Calculated properties

At the DFT-HSE06 level, a defect pair of an O monovacancy and an O monovacancy in A-type La2O3 (charge -3, spin 3/2, on the O site with 4 La at a mean 2.39 Å and the O site with 4 La at a mean 2.39 Å, about C2h symmetry, nucleus: La with 7 O at 2.37 to 2.78 Å, 3.8 Å from the atom with the most spin, mean of 2 alike) (remark: hardly checked against measurements for such a metal; the ground state is unsure; the orbital term is left out, and may be large; the isotropic part lacks core polarization) shows an isotropic ¹³⁹La hyperfine coupling a of -30.7 MHz and an axial ¹³⁹La hyperfine coupling b (A∥ = a + 2b) of -2.72 MHz. At the PBEsol on HSE06 geometries level, La incorporated on the Hf sublattice in monoclinic HfO2 (charge +2, spin 3/2, about C1 symmetry, nucleus: La with 7 O at 2.34 to 2.42 Å, part of the defect, 4.31 Å from the atom with the most spin) (remark: a lower, rearranged state exists; the isotropic part lacks core polarization) shows an isotropic ¹³⁹La hyperfine coupling a of 56.7 MHz and an axial ¹³⁹La hyperfine coupling b (A∥ = a + 2b) of -11.3 MHz. According to PBEsol on HSE06 geometries, La incorporated on the Zr sublattice in ordered Hf0.5Zr0.5O2 (Pc) (polar orthorhombic phase, Hf and Zr in alternate (001) planes, charge 0, spin 1/2, about C1 symmetry, nucleus: La with 8 O at 2.30 to 2.94 Å, part of the defect, 2.32 Å from the atom with the most spin) (remark: a lower, rearranged state exists; the isotropic part lacks core polarization) has an isotropic ¹³⁹La hyperfine coupling a of 74.0 MHz and an axial ¹³⁹La hyperfine coupling b (A∥ = a + 2b) of 53.2 MHz.